DFT results

* CsIrTe2 (space group R-3m): r2SCAN+D3(BJ)-ATM (remark: doubtful) static ε_r 13.0
* Cs4AuCuAs2 (space group C2/m), +1.5% uniaxial strain along [100], other dimensions held: HSE06 calculated energy gap 1.62 eV
* HfAgSi (space group P-6m2): r2SCAN D(E) averaged from about 0.2 eV below to about 0.2 eV above E_F 0.471 states/eV per atom, average Fermi velocity 3.179 10⁵ m/s, orientationally averaged unscreened plasma frequency 2.921 eV, c-axis Drude plasma frequency 3.412 eV, orientation-averaged ρλ product 20.83 10⁻¹⁶ Ω m², in-plane ρλ product 29.65 10⁻¹⁶ Ω m²
* Ti3C (space group R-3c), cell parameters taken from Ti3O: r2SCAN D(E) averaged from about 0.2 eV below to about 0.2 eV above E_F 0.682 states/eV per atom
* BaAg2Br8 (space group I422): PBEsol (remark: doubtful) cell parameter along the c axis 11.86 angstrom
* AgCuSb2 (space group Amm2): PET-OMat-S (machine-learned potential) (remark: without LO-TO splitting) highest-frequency Γ mode without LO–TO splitting 168 1/cm
* alpha-platinic oxide (space group P6_3mc), +2% biaxial strain in (0001), no Poisson relaxation: r2SCAN+D3(BJ) average nearest-neighbor distance ⟨d_NN⟩ 2.050 angstrom, minimum first-shell distance around Pt 2.050 angstrom, distance from Pt to its farthest first-shell neighbor 2.051 angstrom
* strontium fluorotitanate (space group R-3m): PBEsol+U conduction-band effective mass 4.54 mₑ
* Rb4GaBr5 (space group I4): r2SCAN atomic volume 39.7 Å3/atom
* BaAgBiS3 (space group P2_1/m): PBEsol (remark: without LO-TO splitting) highest-frequency Γ mode without LO–TO splitting 260 1/cm
* YHfIr2 (space group P4/mmm): r2SCAN D(E) averaged from about 0.4 eV below to about 0.4 eV above E_F 0.606 states/eV per atom
* Zn6HfO8 (space group Fm-3m): r2SCAN+D3(BJ) calculated energy gap 1.90 eV